crystal & symmetry & case & theory & remark & result & expt. \\
\hline
orthorhombic InAl3N4 & Amm2 & -1.6% [100] uniaxial strain & r²SCAN & - & V/N 11.5 Å³/atom & - \\
cubic Fe7Pd & Im-3m & - & PET-OMat-S (machine-learned potential) & - & formation enthalpy 0.05 eV per atom & - \\
orthorhombic Y2CuAg & Amm2 & - & r²SCAN & without LO-TO splitting & highest-frequency Γ mode without LO–TO splitting 164 cm-1 & - \\
Ti2WIn & P4/mmm & +2% uniaxial strain along [110] & HSE06 & - & V/N 17.4 Å³/atom & - \\
tetragonal TaHfW3 & I4mm & - & SevenNet-l3i5 (machine-learned potential) & - & polycrystalline shear modulus in the Voigt-Reuss-Hill approximation 51.83 GPa; isotropic Young's modulus in the Voigt–Reuss–Hill (VRH) scheme 144.3 GPa; elastic stiffness constant C11 308.3 GPa; elastic stiffness constant C12 204.9 GPa; elastic stiffness constant C13 197.5 GPa; elastic stiffness constant C33 228.2 GPa & - \\
rhombohedral FrLuSe2 & R-3m & - & MS0 & - & V/N 32.0 Å³/atom & - \\
cubic MnIn & Pm-3m & - & WC & not the ground state & calculated energy gap 0.00 eV & - \\
monoclinic CdPSeS2 & C2/m & - & rVV10 & - & formation enthalpy -0.43 eV per atom & - \\
monoclinic Ti10PbSi & C2/m & - & PBEsol & doubtful: it relaxed to a cell whose proportions differ from the given one's by over 8% & formation enthalpy -0.17 eV per atom & - \\
Al3P2As & Imm2 & +1% biaxial strain in the (100) plane & mBEEF & - & ΔE vs. the undeformed cell 2.355 meV per atom; mean biaxial stress (tension positive) 1.812 GPa & - \\
WPdPt & Cmcm & +3.6% biaxial strain in the (100) plane & PBEsol & - & average DOS within approximately ±0.2 eV of the Fermi level 0.635 states/eV per atom; ΔE vs. the undeformed cell 65.68 meV per atom; mean biaxial stress (tension positive) 18.58 GPa & - \\
hexagonal Ba7SrO8 & P-6m2 & - & AK13 & - & hole effective mass (harmonic mean over directions) 1.101 mₑ & - \\
orthorhombic Ti2VGe2Si4 & C222 & - & PBEsol & - & formation enthalpy -0.55 eV per atom & - \\
rhombohedral CdIn4P4S & R3m & - & r²SCAN & - & hole effective mass (harmonic mean over directions) 0.208 mₑ & - \\
monoclinic Sn5S2Te3 & Cm & biaxially strained by -1% in the (001) plane & PBEsol & - & length of lattice vector a 7.375 angstrom; unit cell dimension b 4.258 angstrom; c 17.74 angstrom; crystallographic density D_x 6.264 g/cm3; average nearest-neighbour interatomic distance 2.973 angstrom; minimum first-shell distance around S 2.880 angstrom & - \\
tetragonal Co5PtNi2 & I4/mmm & - & PET-OMat-S (machine-learned potential) & - & V/N 11.6 Å³/atom & - \\
hexagonal Y3CuSnSe7 & P6_3 & - & DD-RSH-CAM & - & calculated lowest direct bandgap 2.315 eV & - \\
CaYPt2 & P4/mmm & - & r2SCAN+rVV10 & - & formation enthalpy -1.13 eV per atom & - \\
tetragonal AuHg2GaS4 & I-42m & - & MS1 & - & V/N 23.6 Å³/atom & - \\
K2LiScI2Br4 & I4/m & +1.5% biaxial strain in the (110) plane, other dimensions held & PBEsol & - & lowest zone-center optical phonon frequency (negative if imaginary) 12.60 cm-1; mean high-frequency relative permittivity 3.800; mean long-wavelength refractive index 1.949 & - \\
orthorhombic PdS2F & C222_1 & - & PBEsol & - & average DOS within approximately ±0.2 eV of the Fermi level 0.383 states/eV per atom; polycrystalline shear modulus in the Voigt-Reuss-Hill approximation 25.71 GPa; isotropic Young's modulus in the Voigt–Reuss–Hill (VRH) scheme 70.05 GPa; Poisson's ratio (Voigt–Reuss–Hill average) 0.362; longitudinal wave speed c_L in a polycrystal 4.922 km/s; transverse wave speed c_T in a polycrystalline solid 2.287 km/s & - \\
hexagonal LaAgCuGa3 & P-6m2 & - & SCAN+rVV10 & - & average DOS within approximately ±0.2 eV of the Fermi level 0.289 states/eV per atom & - \\
TaWMoRh & P4mm & - & PBEsol & - & formation enthalpy -0.09 eV per atom & - \\
tetragonal YZr2Cu & P4mm & - & HSE06 & - & formation enthalpy -0.05 eV per atom & - \\
rhombohedral Al2HfN2 & R-3m & - & HSE06+D3(BJ) & - & calculated energy gap 0.00 eV & - \\
tetragonal RbK2TeF & P4/mmm & - & SevenNet-0 (machine-learned potential) & - & K_0 23 GPa & - \\
tetragonal SrRhGa6 & P4/mmm & - & r²SCAN & - & crystallographic density D_x 6.610 g/cm3; average nearest-neighbour interatomic distance 2.622 angstrom; length of lattice vector a 4.318 angstrom; c 8.204 angstrom; average distance from the Ga site to its first coordination shell 2.764 angstrom & - \\
MnAu4 & C2/m & - & r2SCAN+SOC & not the ground state & average DOS within approximately ±0.4 eV of the Fermi level 0.330 states/eV per atom; highest spin magnetic moment among all atomic sites 4.201 Bohr magnetons; largest magnitude of the atomic orbital moment μ_L 0.013 Bohr magnetons & MnAu4 (I4/m): ordered moment = 4.15 μB (for Mn) \\
InAu2ZnGa & P3m1 & - & PET-MAD-S 1.6 (machine-learned potential) & - & elastic stiffness constant C44 11.51 GPa; Poisson's ratio (Voigt–Reuss–Hill average) 0.460; longitudinal wave speed c_L in a polycrystal 2.761 km/s; transverse wave speed c_T in a polycrystalline solid 0.754 km/s; elastic-constant Debye temperature T_D 94.52 K & - \\
rhombohedral BaRh2Si & R-3m & - & MACE-MPA-0 (machine-learned potential) & - & polycrystalline shear modulus in the Voigt-Reuss-Hill approximation 27.68 GPa; isotropic Young's modulus in the Voigt–Reuss–Hill (VRH) scheme 73.17 GPa; elastic stiffness constant C11 122.2 GPa; elastic stiffness constant C12 58.42 GPa; elastic stiffness constant C13 43.77 GPa; elastic stiffness constant C33 90.42 GPa & - \\
rhombohedral Hf2CdC & R3m & - & r²SCAN & - & lowest zone-center optical phonon frequency (negative if imaginary) 70.48 cm-1 & - \\
monoclinic TiTa2W3 & P2/m & - & r2SCAN+SOC & - & formation enthalpy -0.03 eV per atom & - \\